fluorinated m-HfO2(-111) slab with 18.3 F atoms per nm² of surface, surface Hf atom (bonded to 3 O and 5 F, and to N of the adsorbate; 1.6 Å below the adsorbate-free surface's top heavy atom) beside intact adsorbed Hf(NMe2)4, coverage 0.76 per nm² by r2SCAN on r2SCAN+rVV10 geometries (remark: the surface is metastable, as it has a lower form; a bond of the surface opens) -> ground-state q_Bader(Hf) 2.71 e, net Bader charge of the core-ionized hafnium atom, core-hole charge included 2.80 e
gaseous Ru(O)H, name: hydridooxoruthenium by PBE0-D3(BJ)//ωB97X-D3(BJ) (remark: the doublet is spin-contaminated, so the true gap may differ much) -> electronic energy of the doublet relative to the quartet 0.43 eV
Si-site C at the commensurate B20 CoSi(001)/TiN(111) heterointerface, Ti-terminated on the TiN side, one solute atom per 1.15 nm², matched at 6:15 surface cells, rotated by 0°, TiN strained by 1.5% and -2.4% by RPBE (remark: the same calculation in r2SCAN missed its lab check; an idealized interface, with no sites tried inside the TiN; the interface was relaxed in a higher electronic state; the conductor would break within itself first) -> Rice-Wang ΔW_sep per solute, solute retained on the cleaved CoSi surface (< 0 embrittling) 0.74 eV
C (Fd-3m), Si on C's site, neutral by HSE06 (partly with r2SCAN force constants) + T-matrix and Boltzmann transport (remark: the same calculation in r2SCAN missed its lab check) -> defect concentration at which κ_latt(300 K) is 10% below its defect-free value 2.5e+18 cm^-3, defect concentration at which κ_latt(300 K) is 50% below its defect-free value 4.8e+19 cm^-3
Cl⁻ formation from gaseous MoCl(CO)3 by electron-induced ion-pair dissociation, leaving Mo(CO)3⁺ by CCSD(T)//ωB97X-D3(BJ) (remark: not checked against measurements) -> thermochemical threshold at 0 K 8.15 eV
the gas-phase dissociative ionization e⁻ + SiF3(NHtBu) → SiF3 + NHtBu⁺ (rearranged) + 2 e⁻ by PBE0-D3(BJ)//ωB97X-D3(BJ) (remark: not checked against measurements) -> thermochemical threshold at 0 K 9.62 eV
the reaction acac* + CH3OH* → Hacac* + CH3O* on Ru(10-11), Hacac: acetylacetone (enol), acac: acetylacetonate by rev-vdW-DF2 (remark: not checked against measurements) -> reaction energy with each species adsorbed separately -0.09 eV
two-atom system of uncharged Ar and Se in free space, lowest electronic state found, spin-unrestricted by scalar-relativistic r2SCAN -> S² expectation value at an internuclear distance of 1.1 Å 0.00, S² expectation value at an internuclear distance of 1.2 Å 0.00, S² expectation value at an internuclear distance of 1.3 Å 0.00, S² expectation value at an internuclear distance of 1.4 Å 0.00, S² expectation value at an internuclear distance of 1.5 Å 0.00, S² expectation value at an internuclear distance of 1.6 Å 0.00
sapphire (Al2O3), F_O defect, charge +1, no free-carrier scattering, 1e20 defects/cm³, averaged over directions by r2SCAN + T-matrix and Boltzmann transport (remark: this method missed its lab check on dopants that give free carriers; the defect's scattering is probably a little low) -> reduction in lattice thermal conductivity at 300 K 6.7 %, additional thermal resistivity at 300 K 1.8 m K/kW
the gas-phase reaction CoCp(CO)2 + Si(NH2)4 → Co(NH2)(CO)2 + Si(NH2)3(cyclo[CHCHCHCHCH]), second reactant: a molecular model of an amino group; surface modeled: silicon nitride by CCSD(T)//ωB97X-D3(BJ) (remark: not checked against measurements; a ground state's spin is unsure) -> ΔH of reaction at 298 K 293.4 kJ mol⁻¹
(001)-oriented rock-salt SrO/BaO superlattice, 2 and 1 cation planes in turn, stress-free, space group I4/mmm, pseudocubic axes a ≤ b by PBEsol on r2SCAN+rVV10 geometries (remark: not checked against measurements) -> mean Born dynamical charge of strontium in the a direction 2.42 e, site-averaged b-axis Born effective charge of strontium 2.42 e, mean Sr Born charge Z* parallel to the c axis 2.50 e, mean Born dynamical charge of barium in the a direction 2.86 e, site-averaged b-axis Born effective charge of barium 2.86 e, mean Ba Born charge Z* parallel to the c axis 2.61 e
the gas-phase reaction Ni(PMe3)2 → Ni(PMe3) + PMe3 by a collision-limit estimate on ωB97M(2)//PBE0-D3(BJ) (remark: not checked against measurements; a ground state's spin is unsure) -> upper-limit estimate of log10(k_∞ / s⁻¹) at T = 200 °C -6.0, upper-limit estimate of log10(k_∞ / s⁻¹) at T = 300 °C -1.7, upper-limit estimate of log10(k_∞ / s⁻¹) at T = 400 °C 1.3